{"formula": "tetragonal BeZnSi2P4", "sg": "I-4, #82", "case": "start: r²SCAN, carriers: holes", "xc": "G0W0@r2SCAN, with spin-orbit coupling where it matters, averaged at 300 K, over all directions", "G₀W₀ mean hole effective mass mh* [mₑ]": 0.55}
{"formula": "tetragonal AgMg2InTe4", "sg": "I-42m, #121", "xc": "G0W0@r2SCAN, with spin-orbit coupling where it matters, averaged at 300 K, over all directions", "G₀W₀ mean hole effective mass mh* [mₑ]": 0.671}
{"formula": "Ca3Bi2Te6", "sg": "R-3m", "xc": "G0W0@r2SCAN, with spin-orbit coupling where it matters, averaged at 300 K, over all directions", "G₀W₀ mean hole effective mass mh* [mₑ]": 1.596}